Simulation summary

PBE+D3(BJ) predicts that Janus SnSSe (space group #156) (P3m1 order with 50% unlike pairs) has an energy measured from that of the P3m1 ordering with an unlike-pair fraction of 20% of 2.255 meV per atom.